Simulation summary

According to r2SCAN, InAl3P3Sb in Pmm2 (-1.5% biaxial strain in the (001) plane) has a volume of 23.4 Å³ per atom.